Simulation summary

Q: What does r2SCAN+rVV10 give for t-PbZr0.5Ti0.5O3(001) (space group P4mm) between Ir-terminated IrAl(001) electrodes in short circuit (16 cation planes thick, ending in (Zr,Ti)O2 below and PbO above, ordered alloy, CsCl-type IrAl strained to fit the film, abrupt single-domain model, polarized toward the top interface) (remark: not checked against measurements)?
A: The average out-of-plane polar cation–anion displacement in the bulk is 0.42 Å.